We ran binary-encounter-Bethe (BEB) theory on Hartree-Fock orbitals with an ωB97M-V threshold on gaseous Co(CO)(NO)(NMe3) (name: carbonyl(nitrosyl)(trimethylamine)cobalt) (remark: not checked against measurements; its ionization threshold is unsure; spin-contaminated) and found that its peak electron-impact TICS is 17.8 Å² and its electron energy at the ionization cross section maximum is 95 eV.

When gaseous SeHF (name: fluorohydridoselenium) is calculated with binary-encounter-Bethe (BEB) theory on Hartree-Fock orbitals with an ωB97M-V threshold (remark: this method missed its lab check), the peak electron-impact TICS is 5.06 Å².

We ran binary-encounter-Bethe (BEB) theory on G0W0 levels//ωB97X-D3(BJ) on gaseous LaMe (name: methyllanthanum) (remark: not checked against measurements) and found that its peak electron-impact TICS is 12.4 Å² and its electron energy at the ionization cross section maximum is 46 eV.

When gaseous GaEtCl2 (name: dichloro(ethyl)gallium) is calculated with binary-encounter-Bethe (BEB) theory on Hartree-Fock orbitals with an ωB97M-V threshold (remark: this method missed its lab check), the peak electron-impact TICS is 14.1 Å².

We ran binary-encounter-Bethe (BEB) theory on G0W0 levels//ωB97X-D3(BJ) on gaseous dioxane (name: 1,4-dioxane) (remark: this method missed its lab check) and found that its peak electron-impact TICS is 14.0 Å².

When gaseous Zn(GeH3)Cl (name: chloro(germyl)zinc) is calculated with binary-encounter-Bethe (BEB) theory on Hartree-Fock orbitals with an ωB97M-V threshold (remark: this method missed its lab check), the peak electron-impact TICS is 10.4 Å².

We ran binary-encounter-Bethe (BEB) theory on G0W0 levels//ωB97X-D3(BJ) on gaseous GeH2(NH2)2 (name: diaminogermane) (remark: this method missed its lab check) and found that its peak electron-impact TICS is 9.91 Å².

When gaseous YOBr (name: bromooxoyttrium) is calculated with binary-encounter-Bethe (BEB) theory on G0W0 levels//ωB97X-D3(BJ) (remark: not checked against measurements), the peak electron-impact TICS is 11.7 Å² and the electron energy at the ionization cross section maximum is 67 eV.

When gaseous ZnMe(hfac) (name: (hexafluoroacetylacetonato)(methyl)zinc) is calculated with binary-encounter-Bethe (BEB) theory on Hartree-Fock orbitals with an ωB97M-V threshold (remark: this method missed its lab check), the peak electron-impact TICS is 19.9 Å².

We ran binary-encounter-Bethe (BEB) theory on Hartree-Fock orbitals with an ωB97M-V threshold on gaseous SnMe3Ph (name: trimethyl(phenyl)tin) (remark: this method missed its lab check) and found that its peak electron-impact TICS is 25.2 Å².

We ran binary-encounter-Bethe (BEB) theory on G0W0 levels//ωB97X-D3(BJ) on gaseous GeH(OH)2 (name: hydridodihydroxogermanium) (remark: this method missed its lab check) and found that its peak electron-impact TICS is 7.79 Å².

When gaseous SnF4(NHMe2) (name: (dimethylamine)tetrafluorotin) is calculated with binary-encounter-Bethe (BEB) theory on G0W0 levels//ωB97X-D3(BJ) (remark: this method missed its lab check), the peak electron-impact TICS is 15.4 Å².